DFT results

Within DFT (PBEsol), HfPbCa2O6 [No. 14] is found to have a mass density of 7.15 g/cm3 and a ΔE vs. competing phases of 19 meV/atom.
Within r2SCAN meta-GGA, Al24Pt9Ho4 [No. 2] is found to have a mass density of 8.16 g/cm3, a ΔE vs. competing phases of -71 meV/atom and a density of states at the Fermi level of 0.19 per eV per atom.
Within r2SCAN+rVV10, Hg7CdInGa15O32 [R3m] is found to have a mass density of 8.07 g/cm3, a ΔE vs. competing phases of 36 meV/atom and a cohesive energy Ec of 4.25 eV atom⁻¹.
Tl2Ga4O9 [P63/mcm] was studied in r2SCAN+rVV10, where its mass density equals 8.08 g/cm3, its ΔE vs. competing phases equals 33 meV/atom and its cohesive energy Ec equals 4.51 eV atom⁻¹.
Cr5ZnSe8 [No. 216] was studied in r2SCAN meta-GGA, where its mass density equals 5.38 g/cm3, its ΔE vs. competing phases equals 27 meV/atom, its cohesive energy Ec equals 3.62 eV atom⁻¹ and its density of states at the Fermi level equals 0.41 per eV per atom.
YCo2B2 [I4/mmm] was studied in r2SCAN meta-GGA, where its mass density equals 6.46 g/cm3, its ΔE vs. competing phases equals -48 meV/atom, its cohesive energy Ec equals 5.72 eV atom⁻¹ and its density of states at the Fermi level equals 0.30 per eV per atom.
V3B [Cmcm] was studied in r2SCAN meta-GGA, where its mass density equals 6.09 g/cm3, its ΔE vs. competing phases equals 47 meV/atom, its cohesive energy Ec equals 5.50 eV atom⁻¹ and its density of states at the Fermi level equals 0.89 per eV per atom.
Ga8Y3 [No. 71] was studied in r2SCAN meta-GGA, where its mass density equals 6.26 g/cm3, its ΔE vs. competing phases equals 22 meV/atom, its cohesive energy Ec equals 3.81 eV atom⁻¹ and its density of states at the Fermi level equals 0.26 per eV per atom.
silicon dioxide (SiO2) [No. 169] was studied in r2SCAN meta-GGA, where its mass density equals 2.01 g/cm3, its ΔE vs. competing phases equals 12 meV/atom and its cohesive energy Ec equals 6.46 eV atom⁻¹. In the lab, SiO2 (phase not stated) shows a density of 2.65 g/cm³ (crystalline). In the lab, SiO2 (α-quartz, P3121) shows a cohesive energy of 1857 kJ/mol (298 K, atomisation enthalpy at 25 °C).
NiCo [No. 51] was studied in DFT (PBEsol), where its mass density equals 9.38 g/cm3, its ΔE vs. competing phases equals 12 meV/atom and its density of states at the Fermi level equals 0.98 per eV per atom.
Zr4YN2 [No. 166] was studied in r2SCAN meta-GGA, where its mass density equals 6.39 g/cm3, its ΔE vs. competing phases equals 87 meV/atom, its cohesive energy Ec equals 6.30 eV atom⁻¹ and its density of states at the Fermi level equals 0.69 per eV per atom.
ε-tantalum mononitride [No. 189] was studied in r2SCAN meta-GGA, where its mass density equals 14.25 g/cm3, its ΔE vs. competing phases equals -108 meV/atom, its cohesive energy Ec equals 7.73 eV atom⁻¹ and its density of states at the Fermi level equals 0.08 per eV per atom. Measurements on it find a density of 13800 kg/m³, or 13.8 g/cm³ (ε, hexagonal) and a cohesive energy of 7.8 eV per atom (hexagonal, atomization enthalpy at 298 K, thermochemical cycle).
La14P12Br3 [No. 87] was studied in r2SCAN+rVV10, where its mass density equals 5.10 g/cm3, its cohesive energy Ec equals 5.48 eV atom⁻¹ and its density of states at the Fermi level equals 0.23 per eV per atom.
Zr2Co [I4/mcm] was studied in r2SCAN meta-GGA, where its mass density equals 7.18 g/cm3, its cohesive energy Ec equals 5.54 eV atom⁻¹ and its density of states at the Fermi level equals 0.845 per eV per atom.
ZnCdMg6O8 [No. 123] was studied in r2SCAN meta-GGA, where its mass density equals 4.69 g/cm3, its ΔE vs. competing phases equals 79 meV/atom and its cohesive energy Ec equals 4.73 eV atom⁻¹.
InPd5Te2 [No. 139] was studied in r2SCAN meta-GGA, where its mass density equals 8.97 g/cm3, its ΔE vs. competing phases equals -1 meV/atom, its cohesive energy Ec equals 3.89 eV atom⁻¹ and its density of states at the Fermi level equals 0.40 per eV per atom.
Within r2SCAN meta-GGA, NiAs-type ZrTe [P63/mmc] is found to have a mass density of 7.53 g/cm3, a cohesive energy Ec of 4.94 eV atom⁻¹ and a density of states at the Fermi level of 0.38 per eV per atom.
Pt3In2Sn [P6/mmm] was studied in r2SCAN meta-GGA, where its mass density equals 12.53 g/cm3, its ΔE vs. competing phases equals 149 meV/atom, its cohesive energy Ec equals 4.67 eV atom⁻¹ and its density of states at the Fermi level equals 0.44 per eV per atom.
SnNb3P2 [No. 187] was studied in r2SCAN meta-GGA, where its mass density equals 7.29 g/cm3, its ΔE vs. competing phases equals 109 meV/atom, its cohesive energy Ec equals 5.62 eV atom⁻¹ and its density of states at the Fermi level equals 0.47 per eV per atom.
Within r2SCAN meta-GGA, Sc6Zn2N [R-3] is found to have a mass density of 4.05 g/cm3, a ΔE vs. competing phases of 48 meV/atom, a cohesive energy Ec of 4.21 eV atom⁻¹ and a density of states at the Fermi level of 0.74 per eV per atom.
Ni9Ge2Si [P-3m1] was studied in r2SCAN meta-GGA, where its mass density equals 8.98 g/cm3, its ΔE vs. competing phases equals 3 meV/atom, its cohesive energy Ec equals 4.83 eV atom⁻¹ and its density of states at the Fermi level equals 0.52 per eV per atom.
Within r2SCAN meta-GGA, Nb6Ga3N2 [P63/mcm] is found to have a mass density of 7.98 g/cm3, a cohesive energy Ec of 5.85 eV atom⁻¹ and a density of states at the Fermi level of 0.278 per eV per atom.
Within r2SCAN meta-GGA, Th2Ti2Cu2O [I4/mmm] is found to have a mass density of 9.13 g/cm3, a ΔE vs. competing phases of 101 meV/atom, a cohesive energy Ec of 5.44 eV atom⁻¹ and a density of states at the Fermi level of 0.85 per eV per atom.
Within DFT (PBEsol), Hf5Si3N [No. 193] is found to have a mass density of 11.50 g/cm3, a ΔE vs. competing phases of -21 meV/atom and a density of states at the Fermi level of 0.31 per eV per atom.
Within r2SCAN meta-GGA, Ta3C2 [No. 70] is found to have a mass density of 14.66 g/cm3, a ΔE vs. competing phases of 52 meV/atom, a cohesive energy Ec of 8.48 eV atom⁻¹ and a density of states at the Fermi level of 0.45 per eV per atom.
Ba3Cd2As2F4 [I4/mmm] was studied in r2SCAN+rVV10, where its mass density equals 5.91 g/cm3, its ΔE vs. competing phases equals 2 meV/atom and its cohesive energy Ec equals 4.42 eV atom⁻¹.
Within r2SCAN+rVV10, sulfur(IV) oxide (SO2) [No. 41] is found to have a mass density of 2.09 g/cm3, a ΔE vs. competing phases of -32 meV/atom and a cohesive energy Ec of 3.99 eV atom⁻¹. Experiment gives SO2 (phase not stated) a density of 1.928 g/cm³ (82 K).
Within r2SCAN meta-GGA, Re4YP2 [No. 136] is found to have a mass density of 13.74 g/cm3, a cohesive energy Ec of 6.50 eV atom⁻¹ and a density of states at the Fermi level of 0.40 per eV per atom.
Lu2Zr2Cu2O [I4/mmm] was studied in r2SCAN meta-GGA, where its mass density equals 8.60 g/cm3, its ΔE vs. competing phases equals 82 meV/atom, its cohesive energy Ec equals 5.36 eV atom⁻¹ and its density of states at the Fermi level equals 0.14 per eV per atom.
YCuGa3 [I4mm] was studied in r2SCAN meta-GGA, where its mass density equals 6.84 g/cm3, its ΔE vs. competing phases equals -20 meV/atom, its cohesive energy Ec equals 3.85 eV atom⁻¹ and its density of states at the Fermi level equals 0.24 per eV per atom.
Within r2SCAN meta-GGA, InRhRuHf [No. 216] is found to have a mass density of 12.50 g/cm3, a cohesive energy Ec of 5.87 eV atom⁻¹ and a density of states at the Fermi level of 0.101 per eV per atom.
Within r2SCAN meta-GGA, Co2CaO4 [No. 11] is found to have a mass density of 4.95 g/cm3, a ΔE vs. competing phases of -36 meV/atom and a cohesive energy Ec of 5.19 eV atom⁻¹.